compound & space group & functional & remark & formation enthalpy [eV atom⁻¹] \\
\hline
orthorhombic Ru$_3$AuAl$_4$ & Pmmm, no. 47 & r2SCAN & - & -0.7 \\
monoclinic AuCdAlTe$_3$ & Cm, no. 8 & SCAN & doubtful: it includes the strain energy of another functional's geometry & -0.4 \\
C38-type MnGeAl & - & PBEsol & - & -0.1 \\
Ga2Te5 & I4/m & PET-MAD-S 1.6+D3(BJ) (machine-learned potential) & - & -0.3 \\